Computed values

According to r²SCAN, LiSrGe<sub>2</sub> (lithium strontium germanide) (Pnma) (r²SCAN geometry, b < a < c setting) has a ballistic conductance per unit area across the (111) plane of 0.272 ×10¹⁵ S/m². According to r²SCAN+rVV10, silicon dangling bond with two Si neighbors and one O neighbor, near the interface of a HfO<sub>2</sub>/SiO<sub>2</sub> bilayer on Si(001) (0.6 Å into the Si from interface 1, the upper (001) face of Si against SiO2, total charge 0, reaction: Si-H + H2O → Si-OH + H2) (remark: one path at one site in one model; not checked against measurements) has a ΔE‡ (forward) of 3.24 eV. At the B2GP-PLYP-D3(BJ)//ωB97X-D3(BJ) level, dissociative electron attachment to gas-phase OsO<sub>2</sub>Cl<sub>2</sub> yielding OsOCl<sub>2</sub>⁻ + O (remark: not checked against measurements) shows a thermochemical reaction threshold ΔE(0 K) of 2.68 eV. At the rev-vdW-DF2 level, I2 adsorbed on Si-terminated hexagonal MoSi2(10-11) (remark: some starts fell apart, so it may be short-lived) shows a change in zero-point energy upon adsorption of 0.01 eV, a net Bader charge of the adsorbate of -0.35 e, a Δφ on adsorption at 1.07 nm² per adsorbate of 0.74 eV and a maximum harmonic vibrational wavenumber of the adsorbate of 125 cm^-1. At the r²SCAN ΔSCF on HSE06 geometries level, a Si atom (bonded to 3 Si at 2.31 to 2.38 Å; 0.0 Å from the defect's centre; 0.7 Å into the Si from the interface) at a Si dangling bond (backed by three Si, a centre of the Pb family) (charge -1; 0.7 Å into the Si from the interface) in a stack of SiO2 on Si(001) (model 3) (remark: atoms' shifts narrowly missed their lab check; one small model of the interface; the frozen core made Si's shifts 12% too large in test molecules) shows a Si 2p XPS chemical shift from the mean binding energy inside the defect-free silicon of -1.51 eV. At the ωB97M-V//ωB97X-D3(BJ) level, the gas-phase dissociative electron attachment e⁻ + SiH2(NiPr2) → SiH2 + NiPr2⁻ (remark: not checked against measurements) shows a thermochemical reaction threshold ΔE(0 K) of 2.07 eV. At the r²SCAN level, interstitial H in TiSi2 (Cmcm) (another low site, H next to 2 Si and 3 Ti, 1.77 Å from the nearest ideal Si site) (remark: not checked against measurements) shows a ΔE without ZPE vs. the lowest-energy r2SCAN site (H next to 2 Si and 2 Ti) of 0.11 eV. According to r²SCAN, the (Vac<sub>C</sub>–B<sub>C</sub>) defect complex in 4H-SiC (in the lowest-lying minimum on its diffusion path) (remark: a rival form or path lies close; not checked against measurements) has a lowest principal value of the elastic dipole tensor for q = -1, E<sub>F</sub> = E<sub>VBM</sub> (positive = expansive) of -9.6 eV, an intermediate principal value of the elastic dipole tensor (positive = expansive) for charge state -1, Fermi level at the VBM of 0.4 eV and a largest eigenvalue of the defect force-dipole tensor at charge -1, with the Fermi level at the valence band edge (positive when the defect expands the lattice) of 21.5 eV. According to r²SCAN molecular dynamics, one impact of a neutral 50 eV Ar atom on bare Si(100), with buckled dimers (p(2×2)) (incident at 75° from the normal, on a line that passes 1.56 Å from Si at the top and 1.55 Å from Si 0.7 Å below the top, slab at 0 K, depths below the host's highest atom, negative above it) (remark: one trajectory, not a mean) has a distance between the projectile and the closest atom at time 0.8 fs of 3.85 Å, a distance between the projectile and the closest atom at time 5 fs of 3.78 Å, a distance between the projectile and the closest atom at time 9.2 fs of 3.83 Å, a distance between the projectile and the closest atom at time 13.4 fs of 3.98 Å, a distance between the projectile and the closest atom at time 17.6 fs of 4.00 Å and a distance between the projectile and the closest atom at time 21.7 fs of 3.41 Å. At the PBE0-D3(BJ) on r²SCAN+rVV10 geometries level, the reaction Si-Si + NH3 → Si-NH2 + H-Si of one molecule with one Si-Si bond in hydrogenated amorphous SiC with 42 atomic percent hydrogen (simulated as Si<sub>40</sub>C<sub>44</sub>H<sub>60</sub>) (at a representative 2.33 Å Si–Si bond, attacked Si coordinated by 1 H, 1 C and 2 Si, leaving Si by 3 C and 1 Si at 99°, 103° and 114° to the bond) (remark: barely checked against measurements; the glass is a bond-switching model; other bonds change too; probably about 0.2 eV too low, to judge by coupled cluster on molecules) shows a barrier height from the molecule's lowest-energy configuration adjacent to the bond of 1.64 eV. At the CCSD(T)//ωB97X-D3(BJ) level, gaseous PMe2(iPr) (name: isopropyldimethylphosphine) shows a vertical ionization potential of 8.42 eV. At the r²SCAN+SOC + a Boltzmann size-effect model level, LiRhGa2 (Fm-3m) (averaged over orientations, single crystal with fully diffuse surfaces) (remark: not checked against measurements; its bulk resistivity comes from a calculation that missed its lab check) shows a line resistivity at 295 K (5 nm CD, aspect ratio 1) of 32.7 μΩ·cm, a line resistivity at 295 K (10 nm CD, aspect ratio 1) of 24.5 μΩ·cm, a line resistivity at 295 K (20 nm CD, aspect ratio 1) of 20.5 μΩ·cm and a line resistivity at 295 K (50 nm CD, aspect ratio 1) of 18.3 μΩ·cm. At the harmonic transition-state theory on RPBE//rev-vdW-DF2 level, the reaction Ru(CH2CHCHCH2)(PhEt)* → Ru(cyclo[C(CHCH3)CHCHCHCHCH])(CH2CHCHCH2)* + H* on Ru(0001) precovered with 0.6 PhEt per nm² (1.59 nm² cell, PhEt: ethylbenzene) (remark: may be too fast, as any rise to the separated fragments isn't counted; the reactant is unbound in this method, so this means little) shows a log10(k<sub>1</sub>/s⁻¹), forward step, T = 200 °C of 9.9, a log10(k<sub>1</sub>/s⁻¹), forward step, T = 300 °C of 10.5 and a log10(k<sub>1</sub>/s⁻¹), forward step, T = 400 °C of 10.9. According to ωB97M-V/SMD//B3LYP-D4, the fourth intermediate in the aqueous cleavage of the Si-N bond of Si(NH2)2F-NH2 (a cluster model of silicon nitride) by F⁻ (3 further explicit waters, etchant at 1 mol/L, associative path; at this point: adduct) has a Wiberg index of the scissile Si–N bond to the leaving group of 0.39, an intrinsic atomic orbital (IAO) charge on the Si center of 1.82 e, an IAO charge on the leaving N of -0.75 e and a WBI(Si–O, new bond) of 0.59. At the LAK on r²SCAN geometries level, Ge (Fd-3m) with P on 0.463% of the Ge sites (2.0×10²⁰ cm⁻³) (periodic array of neutral dopants, at the undoped r2SCAN lattice, no spin-orbit coupling, conduction band edge taken at L) (remark: not checked against measurements) shows a rigid-band E<sub>F</sub> − E<sub>CBM</sub> of the pure host at equal electron concentration of 0.194 eV and a rigid-band density of states at the Fermi level of the undoped host at the same electron concentration of 1.6e+21 per eV per cm³. At the r²SCAN + Boltzmann transport level, Ta<sub>2</sub>AlC MAX phase (P6<sub>3</sub>/mmc) (remark: this method missed its lab check) shows a ρ<sub>ph</sub> along the a axis at 373 K of 13.0 μΩ·cm, a phonon-limited electrical resistivity along c at 373 K of 68.8 μΩ·cm and a direction-averaged phonon-limited resistivity at 373 K of 17.8 μΩ·cm. At the PBE0-D3(BJ) on r²SCAN+rVV10 geometries level, the reaction B-O + H2O → B-OH + H-O of one molecule with one B-O bond in borophosphosilicate glass with three B and two P to 14 Si (modelled as Si28B6P4O75) (at one 1.37 Å bond picked for a low transition state, with the attacked B bonded to 3 O, and the leaving O to 1 B and 1 Si at an angle of 123° to the bond) (remark: the same calculation in r2SCAN+rVV10 missed its lab check on reaction energies; the glass is a bond-switching model; other bonds change too) shows an energy change on reaction, starting from the free gas and the gas-free glass (negative when favoured) of -0.36 eV. At the r²SCAN+rVV10 level, a Si atom (in SiH; bonded to H, and to 3 Co of the surface) of reacted SiH2I2 (split into SiH (on Co), H (on Co) and 2 × I (on Co)) on adsorbate-free Co(0001) (at a coverage of 1.19/nm²) (remark: other products may be lower) shows a r(Si-H) of 1.49 Å, a shortest Si(adsorbate)–Co(surface) bond length of 2.22 Å, a d<sub>max</sub>(Si–Co_surf) of 2.26 Å and a height above the topmost non-hydrogen atom of the adsorbate-free surface of 1.7 Å. According to rev-vdW-DF2//r²SCAN+rVV10, the reaction Hf* + F* + SiBr4(g) → HfBr* + SiFBr3(g) at a top Hf atom (originally bonded to already come out onto the surface, 6.3 Å from its site, and has 6 F) on fluorinated m-HfO<sub>2</sub>(-111) with 18.3 F/nm² (reconstructed surface, 1.31 nm² cell) (remark: not checked against measurements; the surface has many rebuilt forms, and lower ones may exist; the surface is metastable, as it has a lower form) has a reaction energy of the ligand uptake step of -0.48 eV. At the PBEsol ΔSCF on r²SCAN+rVV10 geometries level, an O atom (in AlClHO; bonded to H and Al; accepting an H bond from O) of the adsorbed product of the step O-AlCl2* + H2O → O-AlCl(OH)* + HCl (earlier: AlCl3 monomer binds at O-H and loses Cl as HCl) on silanol-terminated SiO<sub>2</sub> (α-cristobalite, (101) face) with 4.9 single ≡Si–OH sites per nm² (at a coverage of 0.61/nm²) (remark: its lab check passed, but had no case like this; the product may have lower forms) shows an O 1s core-level binding energy (CLBE, from the surface's pre-adsorption vacuum level, aligned to one measured peak) of 538.06 eV and an O 1s core-level shift with respect to the substrate line of 0.12 eV. At the r²SCAN with HSE06 band edges level, Y<sub>La</sub> in A-type La<sub>2</sub>O<sub>3</sub> (μ<sub>i</sub> = μ<sub>i</sub>(pure element) for every species) (remark: not checked against measurements) shows a formation energy with the Fermi level at midgap of -0.13 eV and a most stable charge state with the Fermi level at midgap of 0.00 e. According to r²SCAN+rVV10, the etch step *MoO2 + *F → MoO2F(g) (the Mo is an adatom, and takes F from the terrace) on Mo(110) whose terrace holds 0.9 F atoms per nm² (A = 1.12 nm² per surface cell) (remark: not checked against measurements) has an E<sub>a</sub> of 0.59 eV and an activation energy of the reverse reaction, measured from the adsorbed products of 0.18 eV. According to r²SCAN, a Ga atom (with a share of the trapped electrons; neighbours O at 1.86, 1.91 and 1.93 Å; nearest metal Zn at 2.54 Å; 1.45 Å from the defect) at an O vacancy (charge 0; the missing O was bonded to 1 In, 1 Ga and 2 Zn; nearest metals Ga at 1.5 Å, Zn at 1.5 Å, In at 2.2 Å, Zn at 2.5 Å and Zn at 3.6 Å) in amorphous InGaZnO4 (cooled at 3 K/ps) (remark: not checked against measurements; a learned potential made the glass; with the core hole its sign may differ) has an initial-state contribution to the Ga 1s binding energy shift from the average over Ga atoms in the defect-free film of 0.05 eV and an initial-state Ga 1s core-level binding energy shift relative to the same atom in the defect-free structure of 0.08 eV. At the B2GP-PLYP-D3(BJ)//ωB97X-D3(BJ) level, the gas-phase dissociation ZrF4(NHMe2) → ZrF4 + HNMe2 (remark: not checked against measurements) shows a bond dissociation energy at 0 K of 1.21 eV.